Simulation summary

Crystal	Space group	Theory	Remark	Formation energy per atom [eV per atom]
Ga<sub>2</sub>ZnV	I-4m2, No. 119	r²SCAN	-	-0.14
CsClF<sub>2</sub>	P6<sub>3</sub>/mmc, No. 194	WC	-	-1.74
PdFe<sub>3</sub>	Cmmm, No. 65	RPA@PBEsol	doubtful: it includes the strain energy of another functional's geometry	-0.02
GaIn<sub>3</sub>Y<sub>4</sub>O<sub>12</sub>	P-1, No. 2	PBEsol	-	-2.68